| formula | symmetry | system | method | remark | result |
|---|---|---|---|---|---|
| HfZrO4 | Cmmm | H on O's site, on the 4g site with 1 Hf + 2 Zr neighbours at a mean 2.10 Å | r²SCAN | - | number of unpaired electrons (q = +1) 0.0; number of unpaired electrons (q = 0) 1 |
| monoclinic ZrO2 | P21/c | N on O's site, on the 4e site with 3 Zr + 1 O neighbours at a mean 2.21 Å | r²SCAN | the spin is unsure | number of unpaired electrons (q = +5) 0.0; number of unpaired electrons (q = +4) 1; number of unpaired electrons (q = +2) 1; number of unpaired electrons (q = 0) 1; number of unpaired electrons (q = -1) 0.0; local magnetic moment on the N atom in charge state +4, within its PAW sphere 0.38 Bohr magnetons |
| cubic yttrium(III) oxide | - | Y-site vanadium, at the 24d position, 6 × O at ⟨d⟩ = 2.28 Å | r²SCAN | - | number of unpaired electrons (q = +2) 0.0; number of unpaired electrons (q = +1) 1; number of unpaired electrons (q = 0) 2; number of unpaired electrons (q = -1) 3; local magnetic moment on the V atom in charge state +1, within its PAW sphere 0.99 Bohr magnetons; local magnetic moment on the V atom in charge state 0, within its PAW sphere 1.85 Bohr magnetons |
| wurtzite beryllium monoxide | - | Be-site Zr | r²SCAN | the spin is unsure | number of unpaired electrons (q = +2) 0.0; number of unpaired electrons (q = +1) 1; number of unpaired electrons (q = 0) 2; number of unpaired electrons (q = -1) 1; number of unpaired electrons (q = -2) 0.0; number of unpaired electrons (q = -4) 0.0 |
| IGZO (ZnInGaO4) | R3m | In-site Pb | r²SCAN | - | number of unpaired electrons (q = +1) 0.0; number of unpaired electrons (q = 0) 1; number of unpaired electrons (q = -1) 0.0 |
| rutile magnesium difluoride | - | Si interstitial | r²SCAN | the spin is unsure; a lower state may be missing; the guest may have taken a host atom's site | number of unpaired electrons (q = +2) 0.0 |
| 2H-WSe2 | P63/mmc | Al on W's site | r2SCAN+rVV10 | the spin is unsure | number of unpaired electrons (q = 0) 1; number of unpaired electrons (q = -2) 1; number of unpaired electrons (q = -3) 0.0; local magnetic moment on the Al atom in charge state 0, within its PAW sphere 0.00 Bohr magnetons; local magnetic moment on the Al atom in charge state -2, within its PAW sphere 0.00 Bohr magnetons |
| hexagonal boron nitride | - | B-site Mo | r2SCAN+rVV10 | the spin is unsure | number of unpaired electrons (q = +2) 1; number of unpaired electrons (q = +1) 2; number of unpaired electrons (q = -1) 0.0; number of unpaired electrons (q = -2) 1; local magnetic moment on the Mo atom in charge state +2, within its PAW sphere 0.83 Bohr magnetons; local magnetic moment on the Mo atom in charge state +1, within its PAW sphere 1.59 Bohr magnetons |
| A-lanthanum(III) oxide | - | La-site Sc | r²SCAN | - | number of unpaired electrons (q = +2) 0.0; number of unpaired electrons (q = 0) 0.0; number of unpaired electrons (q = -1) 1; local magnetic moment on the Sc atom in charge state -1, within its PAW sphere 0.01 Bohr magnetons |
| 3C-carborundum | F-43m | C-site Sc | r²SCAN | - | number of unpaired electrons (q = +4) 1; number of unpaired electrons (q = +3) 0.0; number of unpaired electrons (q = +2) 1; number of unpaired electrons (q = +1) 0.0; local magnetic moment on the Sc atom in charge state +4, within its PAW sphere 0.31 Bohr magnetons; local magnetic moment on the Sc atom in charge state +2, within its PAW sphere 0.19 Bohr magnetons |
| 2H-aluminium nitride | - | Al-site Co | r²SCAN | - | number of unpaired electrons (q = +2) 0.0; number of unpaired electrons (q = 0) 4; number of unpaired electrons (q = -1) 3; number of unpaired electrons (q = -2) 2; local magnetic moment on the Co atom in charge state 0, within its PAW sphere 2.85 Bohr magnetons; local magnetic moment on the Co atom in charge state -1, within its PAW sphere 2.48 Bohr magnetons |
| GaAl7N8 | Cm | O on N's site, an ordered alloy, on the 4b site with 3 Al + 1 Ga neighbours at a mean 1.90 Å | r²SCAN | - | number of unpaired electrons (q = 0) 1 |
| Ge4Se3S | P-1 | interstitial Cr, an ordered alloy | r2SCAN+rVV10 | a lower state may be missing | number of unpaired electrons (q = +3) 3; number of unpaired electrons (q = +2) 4; number of unpaired electrons (q = +1) 5; number of unpaired electrons (q = 0) 4; local magnetic moment on the Cr atom in charge state +3, within its PAW sphere 2.88 Bohr magnetons; local magnetic moment on the Cr atom in charge state +2, within its PAW sphere 3.22 Bohr magnetons |
| α-SnO | P4/nmm | vanadium (V, which isn't a vacancy) on Sn's site | r2SCAN+rVV10 | - | number of unpaired electrons (q = +1) 2; number of unpaired electrons (q = 0) 3; local magnetic moment on the V atom in charge state +1, within its PAW sphere 1.88 Bohr magnetons; local magnetic moment on the V atom in charge state 0, within its PAW sphere 2.37 Bohr magnetons |
| beta-trisilicon tetranitride | P6_3/m | Ag interstitial | r²SCAN | the spin is unsure; a lower state may be missing | number of unpaired electrons (q = +1) 0.0; number of unpaired electrons (q = 0) 1; number of unpaired electrons (q = -1) 0.0; number of unpaired electrons (q = -3) 0.0; local magnetic moment on the Ag atom in charge state 0, within its PAW sphere 0.31 Bohr magnetons |
| o-hafnium dioxide | Pca2_1 | Hf-site Re | r²SCAN | the spin is unsure | number of unpaired electrons (q = -3) 0.0; local magnetic moment on the Re atom in charge state +2, within its PAW sphere 0.80 Bohr magnetons; local magnetic moment on the Re atom in charge state +1, within its PAW sphere 1.63 Bohr magnetons; local magnetic moment on the Re atom in charge state 0, within its PAW sphere 2.49 Bohr magnetons; local magnetic moment on the Re atom in charge state -1, within its PAW sphere 1.77 Bohr magnetons; local magnetic moment on the Re atom in charge state -2, within its PAW sphere 0.92 Bohr magnetons |
| ZB indium monoarsenide | - | In-site W | r2SCAN+rVV10 | the spin is unsure | number of unpaired electrons (q = +1) 2; local magnetic moment on the W atom in charge state +1, within its PAW sphere 1.52 Bohr magnetons |
| lead zirconate titanate 50/50 (Pb2ZrTiO6) | R3m | Ti-site W | r²SCAN | the spin is unsure | number of unpaired electrons (q = +2) 0.0; number of unpaired electrons (q = +1) 1; number of unpaired electrons (q = 0) 2; local magnetic moment on the W atom in charge state +1, within its PAW sphere 0.72 Bohr magnetons; local magnetic moment on the W atom in charge state 0, within its PAW sphere 1.29 Bohr magnetons |
| 3R-MoS2 | R3m | Si on Mo's site | r2SCAN+rVV10 | the spin is unsure | number of unpaired electrons (q = 0) 2; number of unpaired electrons (q = -1) 1; number of unpaired electrons (q = -2) 0.0; local magnetic moment on the Si atom in charge state 0, within its PAW sphere 0.02 Bohr magnetons; local magnetic moment on the Si atom in charge state -1, within its PAW sphere 0.01 Bohr magnetons |
| tetragonal BaTiO3 | P4mm | Al on Ti's site | r²SCAN | the perfect host is probably unstable at 0 K | number of unpaired electrons (q = +1) 0.0; number of unpaired electrons (q = 0) 1; number of unpaired electrons (q = -1) 0.0 |
| Al7InN8 | Cm | In-site B, alloy with ordered site occupancies | r²SCAN | - | number of unpaired electrons (q = +1) 1; number of unpaired electrons (q = 0) 0.0 |
| GeSi3 | P-4m2 | Ge-site Se, alloy with ordered site occupancies | r²SCAN | - | number of unpaired electrons (q = +2) 0.0; number of unpaired electrons (q = +1) 1; number of unpaired electrons (q = 0) 0.0; local magnetic moment on the Se atom in charge state +1, within its PAW sphere 0.02 Bohr magnetons |
| B-tantalum(V) oxide | - | Ta-site Mo | r²SCAN | the spin is unsure | number of unpaired electrons (q = +1) 0.0; number of unpaired electrons (q = 0) 1; number of unpaired electrons (q = -1) 2; number of unpaired electrons (q = -2) 3; number of unpaired electrons (q = -3) 2; local magnetic moment on the Mo atom in charge state 0, within its PAW sphere 0.80 Bohr magnetons |
| 2H-molybdenum(IV) selenide | P6_3/mmc | Al interstitial | r2SCAN+rVV10 | the spin is unsure; a lower state may be missing | number of unpaired electrons (q = +2) 1; number of unpaired electrons (q = +1) 0.0; local magnetic moment on the Al atom in charge state +2, within its PAW sphere 0.10 Bohr magnetons |